Simulation summary

[r2SCAN] InGaZnO4 in the amorphous state, In atom (bonded to 5 O; 3.20 Å from the defect) at an O vacancy (charge 0; the missing O was bonded to 2 Ga and 1 Zn; nearest metals In at 2.1 Å, Zn at 2.1 Å, Ga at 2.2 Å, Ga at 2.9 Å and In at 3.2 Å) (remark: not checked against measurements; a learned potential made the glass; with the core hole its sign may differ): initial-state contribution to the In 1s binding energy shift from the average over In atoms in the defect-free film = 0.17 eV, ΔEB(In 1s, initial state) with respect to the same site in the defect-free cell = 0.01 eV